## Al5P3Sb2 [R3m], neutral Al-on-Sb antisite (site 2 of 2), 40-atom cell
DFT (LDA) results
largest local spin magnetic moment μ_spin: 0.000 μ_B

## B2 cobalt monosilicide, Ru_{Co}, 1 of 16 replaced
DFT-PBE results
largest local spin magnetic moment μ_spin: 0.756 μ_B

## monoclinic TiVS4 [P2/m, no. 10], free-standing 2D crystal, 1 ML
DFT (LDA) results
remark: doubtful
largest local spin magnetic moment μ_spin: 0.000 μ_B

## NbVO4 [Cmmm]
r²SCAN+rVV10 results
largest local spin magnetic moment μ_spin: 1.761 μ_B